{"formula": "TiS2", "case": "substitutional Al impurity at the Ti site (Al_Ti) in a sheet, x_Al = 25%", "xc": "PW91", "remark": "doubtful", "average DOS within approximately ±0.4 eV of the Fermi level [states/eV per atom]": 0.240}
{"formula": "WMoTe4", "sg": "P21/m", "xc": "DFT (PBE)", "average DOS within approximately ±0.4 eV of the Fermi level [states/eV per atom]": 0.310}
{"formula": "CaLaCu4Ge4", "sg": "No. 12", "xc": "DFT (r2SCAN)", "average DOS within approximately ±0.4 eV of the Fermi level [states/eV per atom]": 0.315}
{"formula": "Hf2TeSe3", "sg": "P-3m1", "case": "Nb substituting for Hf (next to 4 Se and 2 Te), 25% Nb", "xc": "r²SCAN+D3(BJ)", "average DOS within approximately ±0.4 eV of the Fermi level [states/eV per atom]": 0.304}
{"formula": "Ti3NbB4", "sg": "Pm", "case": "neutral B vacancy (site 1 of 4), under -2.4% of biaxial strain in the (010) plane (on the ordered crystal's own axes), 32-atom cell", "xc": "DFT (PBEsol)", "average DOS within approximately ±0.4 eV of the Fermi level [states/eV per atom]": 0.521}
{"formula": "Ti3CoPt2GeSi2", "sg": "Amm2", "xc": "DFT (PBEsol)", "remark": "doubtful: the average over energy may be far from the value at the Fermi level itself, and can even change the other way", "average DOS within approximately ±0.4 eV of the Fermi level [states/eV per atom]": 0.727}
{"formula": "Nb2VTiN4", "sg": "No. 164", "xc": "revPBE", "average DOS within approximately ±0.4 eV of the Fermi level [states/eV per atom]": 0.535}
{"formula": "Si2CGe", "sg": "No. 156", "case": "neutral Ge antisite on the Si site (Ge_Si) (site 1 of 6), 36-atom simulation cell", "xc": "GFN1-xTB (tight binding)", "average DOS within approximately ±0.4 eV of the Fermi level [states/eV per atom]": 0.114}
{"formula": "ZrCuSiAs", "sg": "No. 129", "case": "substitutional Ta impurity at the Zr site (Ta_Zr), 1/8 substitution", "xc": "DFT-LDA", "average DOS within approximately ±0.4 eV of the Fermi level [states/eV per atom]": 0.243}
{"formula": "Nb2CrB2", "sg": "No. 127", "case": "neutral Nb vacancy (V_Nb), 30-atom simulation cell", "xc": "DFT (r2SCAN)", "average DOS within approximately ±0.4 eV of the Fermi level [states/eV per atom]": 0.435}
{"formula": "HfZrSe2Te2", "sg": "No. 164", "case": "substitutional In impurity at the Hf site (In_Hf), 1/4 substitution", "xc": "DFT-LDA", "average DOS within approximately ±0.4 eV of the Fermi level [states/eV per atom]": 0.275}
{"formula": "WGe", "sg": "No. 198", "case": "substitutional P impurity at the Ge site (P_Ge), x_P = 6.25%", "xc": "DFT (PBE)", "average DOS within approximately ±0.4 eV of the Fermi level [states/eV per atom]": 0.613}
{"formula": "MoVS2Se2", "sg": "P3m1", "case": "Sb substituting for Se (next to 3 Mo), 1 in 8", "xc": "PBE+D3(BJ)", "average DOS within approximately ±0.4 eV of the Fermi level [states/eV per atom]": 0.477, "spin polarization near the Fermi level [%]": -17.95, "total magnetization of the cell [Bohr magnetons]": 3.055, "largest local magnetic moment (spin contribution) [Bohr magnetons]": 0.744}
{"formula": "WRe3O12", "sg": "No. 25", "case": "substitutional N impurity at the O site (N_O) (site 1 of 12), x_N = 8.33%", "xc": "rVV10", "remark": "doubtful: the average over energy may be far from the value at the Fermi level itself, and can even change the other way", "average DOS within approximately ±0.4 eV of the Fermi level [states/eV per atom]": 0.299}
{"formula": "ordered Hf0.6Zr0.4N", "sg": "No. 166", "xc": "DFT (PBEsol)", "average DOS within approximately ±0.4 eV of the Fermi level [states/eV per atom]": 0.304}
{"formula": "L12 Fe3Pt", "case": "neutral O at an interstitial site (O_i), 32-atom simulation cell", "xc": "DFT (PBEsol)", "average DOS within approximately ±0.4 eV of the Fermi level [states/eV per atom]": 1.053, "spin polarization near the Fermi level [%]": -27.80, "total magnetization of the cell [Bohr magnetons]": 66.03, "largest local magnetic moment (spin contribution) [Bohr magnetons]": 2.609}
{"formula": "face-centered cubic Pa", "case": "La at a substitutional site (La_Pa), 1/27 substitution", "xc": "DFT (r2SCAN)", "average DOS within approximately ±0.4 eV of the Fermi level [states/eV per atom]": 1.688}
{"formula": "TaWSSe3", "sg": "No. 156", "xc": "rVV10", "average DOS within approximately ±0.4 eV of the Fermi level [states/eV per atom]": 0.359}
{"formula": "LiFeP", "sg": "No. 129", "case": "substitutional Cr impurity at the Fe site (Cr_Fe), x_Cr = 12.5%", "xc": "DFT (PBEsol)", "average DOS within approximately ±0.4 eV of the Fermi level [states/eV per atom]": 0.567, "spin polarization near the Fermi level [%]": -16.33, "total magnetization of the cell [Bohr magnetons]": 2.458, "largest local magnetic moment (spin contribution) [Bohr magnetons]": 0.902}
{"formula": "NiSi2", "sg": "Fm-3m", "case": "neutral Ni vacancy, 24-atom cell", "xc": "optB88-vdW", "average DOS within approximately ±0.4 eV of the Fermi level [states/eV per atom]": 0.281}
{"formula": "Nb2WCN2", "sg": "No. 156", "case": "substitutional Cl impurity at the C site (Cl_C), 1/4 substitution", "xc": "DFT (PBEsol)", "average DOS within approximately ±0.4 eV of the Fermi level [states/eV per atom]": 0.231}
{"formula": "WHfSTe3", "case": "Ta substituting for Hf in a sheet, 25% Ta", "xc": "DFT (PBEsol)", "average DOS within approximately ±0.4 eV of the Fermi level [states/eV per atom]": 0.524}
{"formula": "WVSe2Te2", "sg": "No. 187", "case": "substitutional Sb impurity at the Se site (Sb_Se), 1/8 substitution", "xc": "rVV10", "average DOS within approximately ±0.4 eV of the Fermi level [states/eV per atom]": 0.435, "spin polarization near the Fermi level [%]": -12.58, "total magnetization of the cell [Bohr magnetons]": 3.547, "largest local magnetic moment (spin contribution) [Bohr magnetons]": 0.867}
{"formula": "rhombohedral Sb", "sg": "No. 166", "case": "neutral B at an interstitial site (B_i), 32-atom simulation cell", "xc": "DFT (PBEsol)", "average DOS within approximately ±0.4 eV of the Fermi level [states/eV per atom]": 0.380}
{"formula": "HfTi4Se10", "sg": "P-3m1", "xc": "rev-vdW-DF2", "average DOS within approximately ±0.4 eV of the Fermi level [states/eV per atom]": 0.281}
{"formula": "NbC", "sg": "No. 139", "case": "at a (001) biaxial strain of +1.6%", "xc": "BLYP", "average DOS within approximately ±0.4 eV of the Fermi level [states/eV per atom]": 0.399}
{"formula": "ordered Si0.5Ge0.375Sn0.125", "sg": "No. 156", "case": "substitutional P impurity at the Ge site (P_Ge) (site 1 of 3), 1/12 substitution", "xc": "rev-vdW-DF2", "average DOS within approximately ±0.4 eV of the Fermi level [states/eV per atom]": 0.166}
{"formula": "HfGe2", "sg": "No. 63", "case": "substitutional Bi impurity at the Ge site (Bi_Ge) (6-fold site), x_Bi = 25%", "xc": "optB86b-vdW", "average DOS within approximately ±0.4 eV of the Fermi level [states/eV per atom]": 0.458}
{"formula": "gray tin (Sn)", "xc": "DFT (PBE)", "average DOS within approximately ±0.4 eV of the Fermi level [states/eV per atom]": 0.106}
{"formula": "ordered Si1.5Ge0.5C", "sg": "No. 6", "xc": "PW91", "average DOS within approximately ±0.4 eV of the Fermi level [states/eV per atom]": 0.102}
{"formula": "NaYBi", "sg": "No. 139", "case": "substitutional Mg impurity at the Bi site (Mg_Bi), x_Mg = 10%", "xc": "DFT (r2SCAN)", "average DOS within approximately ±0.4 eV of the Fermi level [states/eV per atom]": 0.523}
{"formula": "CuZnO2", "sg": "No. 156", "case": "substitutional F impurity at the O site (F_O) (site 2 of 6), 1/18 substitution", "xc": "DFT-LDA", "average DOS within approximately ±0.4 eV of the Fermi level [states/eV per atom]": 0.614}